First-principles data

Task: estimate the r²SCAN result for a neutral vacancy on the selenium sublattice (V_Se) (site 2 of 2) in Y8Pt3PSe4 in R-3m (cell size N_atoms = 32).
Answer: mean outward displacement of first-shell atoms from the defect site 0.003 angstrom and largest displacement magnitude among host-lattice atoms 0.038 angstrom

Q: What does r²SCAN give for a neutral gallium antisite on the nitrogen site (Ga_N) in Y2ScGaN in P4/mmm (cell size N_atoms = 30)?
A: The mean outward displacement of first-shell atoms from the defect site is 0.176 angstrom and the largest displacement magnitude among host-lattice atoms is 0.559 angstrom.

Q: What does r²SCAN give for a neutral vacancy on the gallium sublattice (V_Ga) in ordered In0.6Ga0.4As0.6Sb0.4 in I-4m2 (cell size N_atoms = 30)?
A: The mean outward displacement of first-shell atoms from the defect site is -0.229 angstrom and the largest displacement magnitude among host-lattice atoms is 0.415 angstrom.

Q: What does r²SCAN give for a neutral vacancy on the silicon sublattice (V_Si) in Y3CoAl3Si2 in P31m (cell size N_atoms = 27)?
A: The mean outward displacement of first-shell atoms from the defect site is 0.006 angstrom and the largest displacement magnitude among host-lattice atoms is 0.079 angstrom.

Q: What does r2SCAN+D3(BJ) give for a neutral vacancy on the sulfur sublattice (v_S) (site 6 of 7) in W3VS7Se in P3m1 (cell size N_atoms = 36)?
A: The mean outward displacement of first-shell atoms from the defect site is -0.045 angstrom and the largest displacement magnitude among host-lattice atoms is 0.049 angstrom.

Q: What does r²SCAN give for a neutral vacancy on the zinc sublattice (V_Zn) (site 2 of 2) in Cd3HgZn2Te6 in Pm (cell size N_atoms = 24)?
A: The mean outward displacement of first-shell atoms from the defect site is -0.100 angstrom and the largest displacement magnitude among host-lattice atoms is 0.200 angstrom.

Task: estimate the PBEsol result for a neutral aluminum antisite on the iron site (Al_Fe) in BaFe2Al9 in P6/mmm (cell size N_atoms = 24).
Answer: mean outward displacement of first-shell atoms from the defect site 0.126 angstrom and largest displacement magnitude among host-lattice atoms 0.143 angstrom

Task: estimate the r²SCAN result for a neutral vacancy on the zinc sublattice (V_Zn) in ordered Hf0.5Zr0.5Zn2 in F-43m (cell size N_atoms = 24).
Answer: mean outward displacement of first-shell atoms from the defect site -0.050 angstrom and largest displacement magnitude among host-lattice atoms 0.052 angstrom

Q: What does r²SCAN give for a neutral vacancy on the molybdenum sublattice (V_Mo) (site 2 of 2) in MoRuRhCo in Pm (cell size N_atoms = 32)?
A: The mean outward displacement of first-shell atoms from the defect site is -0.039 angstrom and the largest displacement magnitude among host-lattice atoms is 0.089 angstrom.

Q: What does r²SCAN give for a neutral Y vacancy (site 1 of 2) in Y3Ag2Si4 in C2/m (27-atom cell)?
A: The mean outward displacement of first-shell atoms from the defect site is -0.049 angstrom and the largest displacement magnitude among host-lattice atoms is 0.197 angstrom.

Q: What does r²SCAN give for a neutral Sc-on-Rh antisite in ScRh2Si in I4/mmm (32-atom cell)?
A: The mean outward displacement of first-shell atoms from the defect site is 0.063 angstrom and the largest displacement magnitude among host-lattice atoms is 0.183 angstrom.

Q: What does r²SCAN give for a neutral vacancy on the tungsten sublattice (V_W) (site 3 of 4) in Ta2NbW4 in Cm (cell size N_atoms = 28)?
A: The mean outward displacement of first-shell atoms from the defect site is -0.041 angstrom and the largest displacement magnitude among host-lattice atoms is 0.098 angstrom.

Q: What does r²SCAN give for a neutral vacancy on the silicon sublattice (V_Si) (next to 2 Ge, 2 Mo, 2 Si and 2 Ta) in TaMo3Ge4Si4 in Pm (cell size N_atoms = 24)?
A: The mean outward displacement of first-shell atoms from the defect site is -0.017 angstrom and the largest displacement magnitude among host-lattice atoms is 0.112 angstrom.

Task: estimate the r²SCAN result for a neutral Ir vacancy in CaRuIrSi2 in I-4m2 (25-atom cell).
Answer: mean outward displacement of first-shell atoms from the defect site -0.022 angstrom and largest displacement magnitude among host-lattice atoms 0.050 angstrom

Q: What does r²SCAN give for a neutral Al vacancy (next to 4 P) in InAl3P2As2 in P-4m2 (32-atom cell)?
A: The mean outward displacement of first-shell atoms from the defect site is 0.073 angstrom and the largest displacement magnitude among host-lattice atoms is 0.096 angstrom.

Task: estimate the r²SCAN result for a neutral Ga-on-P antisite (site 1 of 4) in In6GaP4As3 in P1 (28-atom cell).
Answer: mean outward displacement of first-shell atoms from the defect site 0.062 angstrom and largest displacement magnitude among host-lattice atoms 0.141 angstrom